formula, symmetry, functional, remark, mean electron effective mass [m_e]
Cs₂Ti₂O₅, #12, r2SCAN-L, doubtful, 3.96
Li₂CaThTe₄, #10, DFT-PBEsol, -, 0.47
Hf₂SnSiO₈, #35, DFT-HSE06, -, 0.55
Sr2P2O7, C2/m, TASK, -, 0.53
BaRaCaSeO₆, #216, vdW-DF2, -, 0.46
In₂CN₂O₂, #194, DFT-r2SCAN, -, 0.41
Cs₃TaSe₂Po₂, #42, mTASK, -, 1.48
CaBaTi₂O₆, #38, DFT (LDA), -, 0.67
Li₂CaSiSe₄, #82, DFT-PBEsol, -, 0.68
Li₃NbO₄, #44, BLYP, -, 0.70
Ge₂STeSe₂, #8, r2SCAN+rVV10, -, 0.47
ScSbF₆, #12, DFT-r2SCAN, -, 1.02
KLiCdO₂, #156, MVS, -, 0.38
K2HSeI, P21/m, DFT-r2SCAN, -, 0.37
SrCaNCl, #186, r2SCAN+D4, -, 0.71
BeZn₂CdTe₄, #111, TM, -, 0.19